Formula  Symmetry  System  Method  Remark  Result
monoclinic HfO2  P21/c  F on O's site next to a vacancy of O, on the O site with 4 Hf neighbours at a mean 2.20 Å and the O site with 3 Hf neighbours at a mean 2.08 Å, net spin 0 μB at charge +1 and 1 μB at charge 0  DD-r2SCAN  the host also self-traps holes; such values missed their lab check  emission width at 0 K (hole capture at charge 0) 0.48 eV
α-Al₂O₃  No. 167  Fe_Al center, net spin 2 μB at charge +1 and 3 μB at charge 0, in a metastable form at charge 0  HSE06  a lower electronic state was found; such values missed their lab check  emission width at 0 K (electron capture at charge +1) 0.83 eV
InGaZnO4  P2/m  N on O's site, with its cations ordered, on the O site with 2 Ga + 2 Zn neighbours at a mean 1.99 Å, net spin 2 μB at charge +3 and 1 μB at charge +2  HISS  one charge is never the lowest (negative U); the spin is unsure; an unsure charge correction; such values missed their lab check  emission width at 0 K (electron capture at charge +3) 0.52 eV
4H-SiC  No. 186  Taᵢ center, net spin 0 μB at charge +1 and 1 μB at charge 0  r2SCAN  a lower electronic state was found; such values missed their lab check  emission width at 0 K (hole capture at charge 0) 0.30 eV